DFT results

intermetallic SrIrPtGa2 (space group P4/nmm) was studied in DFT (r2SCAN), where its V/N equals 19.3 A^3/atom.
Within DFT (r2SCAN), C8H4Cu2IN5 (space group C2/c) is found to have a r2SCAN band gap without spin-orbit coupling of 1.53 eV.
Within DFT (r2SCAN), the lanthanum nickel germanide La2Ni2Ge (space group C2/c) is found to have a calculated electronic band gap of 0.00 eV.
Within DFT (r2SCAN), Ca2LaSbN (space group P4/mmm) is found to have a La quadrupolar coupling constant C_Q (absolute value) of 158 MHz, a highest-frequency La NQR line of 33.9 MHz, an electric field gradient V_zz at Sb of 6.14 ×10²¹ V/m², an asymmetry parameter η of the Sb EFG tensor of 0.00, a Sb quadrupolar coupling constant C_Q (absolute value) of 80.6 MHz and a highest-frequency Sb NQR line of 24.2 MHz.
Within r2SCAN+rVV10, the potassium yttrium plutonium sulfide K3YPu2S6 (space group C2/m) is found to have an average QTAIM atomic volume of K of 20.9 Å³, an average QTAIM atomic volume of Y of 14.7 Å³, an average QTAIM atomic volume of Pu of 20.7 Å³ and an average QTAIM atomic volume of S of 33.0 Å³.
Within hybrid DFT (HSE06), KAgSO4 (space group P31c) is found to have a calculated electronic band gap of 4.41 eV.
intermetallic Ca4Au2Bi5 (space group P2/m) was studied in r2SCAN+rVV10, where its average QTAIM atomic volume of Ca equals 14.7 Å³, its average QTAIM atomic volume of Au equals 28.7 Å³ and its average QTAIM atomic volume of Bi equals 38.1 Å³.
Within r2SCAN+rVV10, C16H16Cl2GaNO3 (space group P-1) is found to have an effective electron mass at 13° to the a direction of 5.4 m_e and an effective electron mass at 4° to the [11−1] direction of 11 m_e.
Within DFT (r2SCAN), LaAuO2 (space group Immm) is found to have a calculated SOC-corrected minimum direct gap of 1.40 eV.
intermetallic VRh5 (space group Cmmm) was studied in DFT (r2SCAN), where its volume-normalized absorption cross section of a small nanosphere in water (400–700 nm) equals 5.9 μm²/μm³ and its volume-normalized absorption cross section of a small nanosphere in water (700–1350 nm) equals 1.7 μm²/μm³.
Y2Pt5Cu5 (space group Pmmm) was studied in DFT (r2SCAN), where its average interband contribution to Im(ε) in the 800–2500 nm range equals 41.
the sodium copper scandium chloride NaCuScCl6 (space group C2) was studied in r2SCAN shifted to the HSE06 gap, where its photon energy hν at the 1 per micron onset of direct absorption equals 2.99 eV, its calculated optical absorption onset relative to E_g equals 0.03 eV, its photon energy hν at the 10 per micron onset of direct absorption equals 3.94 eV, its linear absorption coefficient (direct transitions, 589 nm) equals 0.00 per μm and its maximum theoretical PV efficiency for a 0.5-micrometer-thick absorber (direct absorption only) equals 2.7 %.
Within DFT (r2SCAN), intermetallic CoPd3Al6 (space group P3m1) is found to have a DOS(E_F) of 0.31 per eV per atom.
BaCaAg2Zn2 (space group P-3m1) was studied in DFT (r2SCAN), where its real part of the relative permittivity at 633 nm equals -11 and its Im(ε) at 633 nm equals 12.
Rb2TiPoSe2 (space group C2/m) was studied in r2SCAN+rVV10, where its electric field gradient V_zz at Ti equals 3.86 ×10²¹ V/m², its asymmetry parameter η of the Ti EFG tensor equals 0.52, its Ti quadrupolar coupling constant C_Q (absolute value) equals 23.1 MHz, its highest-frequency Ti NQR line equals 4.80 MHz, its electric field gradient V_zz at Po equals -13.5 ×10²¹ V/m² and its asymmetry parameter η of the Po EFG tensor equals 0.67.
Cs2CeBr2Cl4 (space group I4/mmm) was studied in r2SCAN+rVV10 shifted to the HSE06 gap, where its n_o(589 nm) equals 1.86 and its refractive index n_c at 589 nm equals 1.95.
RaTe2O6 (space group Cmcm) was studied in DFT (r2SCAN), where its m*_DOS (electrons) equals 1.2 m_e, its effective density of states at the conduction band edge at 300 K equals 3.3e+19 cm⁻³, its spacing of the two lowest CBs equals 1.38 eV, its valence-band hole effective mass equals 2.5 m_e, its density-of-states mass m_d* for holes equals 5.5 m_e and its effective density of states in the valence band at 300 K equals 3.2e+20 cm⁻³.
intermetallic Sr5Au2Ga (space group I4/mcm) was studied in DFT (r2SCAN), where its fractional change in magnetic moment per fractional change in volume equals -1.39 and its bulk modulus B equals 29.2 GPa.
the sodium calcium uranium telluride Na3Ca2UTe6 (space group C2/m) was studied in r2SCAN+rVV10, where its electron effective mass m* equals 4.30 m_e.
Within r2SCAN+rVV10, LaGdPI2 (space group P3m1) is found to have a calculated band gap with SOC of 0.00 eV.
Within r2SCAN shifted to the HSE06 gap, the sodium neptunium nitride NaNpN2 (space group C2/m) is found to have a photon energy hν at the 1 per micron onset of direct absorption of 2.95 eV, a calculated optical absorption onset relative to E_g of 0.06 eV, a photon energy hν at the 10 per micron onset of direct absorption of 2.99 eV, a linear absorption coefficient (direct transitions, 589 nm) of 0.00 per μm and a maximum theoretical PV efficiency for a 0.5-micrometer-thick absorber (direct absorption only) of 5.1 %.
SrAgW2O8 (space group P-1) was studied in DFT (r2SCAN), where its slope of E_g versus pressure equals 15.2 meV/GPa, its calculated bandgap volume deformation potential α_V equals -0.80 eV, its calculated volume deformation potential of the minimum direct band gap equals -0.26 eV, its fractional change in magnetic moment per fractional change in volume equals -0.09 and its bulk modulus B equals 52.5 GPa.
LaYAlSi (space group Amm2) was studied in DFT (r2SCAN), where its L* (CIELAB colour) equals 73, its CIELAB a* equals 2, its b* value equals -3 and its CIELAB chroma C* equals 4.
Within r2SCAN+U, Sr2CoTaO6 (space group Fm-3m) is found to have an electric field gradient V_zz at Sr of 0.00 ×10²¹ V/m², an electric field gradient V_zz at Co of 0.00 ×10²¹ V/m², an electric field gradient V_zz at Ta of 0.00 ×10²¹ V/m², an electric field gradient V_zz at O of 6.45 ×10²¹ V/m², an asymmetry parameter η of the O EFG tensor of 0.00 and an O quadrupolar coupling constant C_Q (absolute value) of 3.99 MHz.